DFT results

At the RPBE level, W at the Σ13 (31-40)[0001] symmetric tilt grain boundary in hcp Ru (one solute atom per 0.83 nm²) (remark: only its sign in r2SCAN was checked against measurements; the host has moments that may be an artifact) shows a Rice-Wang embrittlement energy per solute atom, signed negative for embrittlers and positive for cohesion enhancers, solute at its lowest-energy site on either fracture surface of -0.06 eV.

At the HSE06 hybrid DFT level, Hf$_{0.5}$Zr$_{0.5}$O$_2$ in the polar orthorhombic Pca2_1 structure with Y replacing 12.5% and Ti replacing 6.25% of the cations, charge-balanced by vacancies on 3.12% of the O sites (no applied stress, one SQS realization with cell contents Hf$_{13}$Zr$_{13}$Y$_4$Ti$_2$O$_{62}$) (remark: not checked against measurements; the polar phase is strongly distorted) shows an ε$_∞$ (mean) of 4.48.

At the r2SCAN+rVV10 level, the reaction Si-C + H2 → Si-H + H-C of one molecule with one Si-C bond in hydrogenated amorphous silicon carbide (SiC:H) with 42% H (modelled as Si40C44H60) (at one 1.94 Å bond picked for a low transition state, with the attacked Si bonded to 3 C and 1 Si, and the leaving C to 1 H and 3 Si at angles of 105°, 111° and 112° to the bond, before the molecule comes) (remark: the glass is a bond-switching model) shows a q$_{Bader}$(attacked Si) of 2.20 e and a net Bader charge on the departing C of -1.99 e.

At the LAK on r2SCAN geometries level, an O atom (bonded to 1 In, 1 Ga and 1 Zn; to 1 In, 1 Ga and 2 Zn without the defect; 2.23 Å from the defect) at an O vacancy holding one H (charge -1; as H on metal; the missing O was bonded to 3 In and 1 Ga; nearest metals Zn at 1.4 Å, In at 1.8 Å, In at 2.3 Å, Ga at 3.0 Å and Ga at 3.5 Å) in a-InGaZnO$_4$ at a low density of 5.53 g/cm³ (remark: such values missed their lab check; a learned potential made the glass; metals trap two of the electrons, and in HSE06 such forms are almost never as stable as charge +1; includes a lasting rearrangement of the glass) shows a ¹⁷O quadrupolar coupling constant C_Q of 5.23 MHz.